Simulation summary

HSE06 gives a C atom (bonded to 4 Si at 1.87 to 1.89 Å; 6.4 Å into the 4H-SiC from the interface at the Si face (0001) of 4H-SiC) in a stack of nitrided SiO2 on the polar faces of 4H-SiC (remark: one small model of the interface) an intrinsic-atomic-orbital (IAO) charge of C (ground state) of -1.06 e.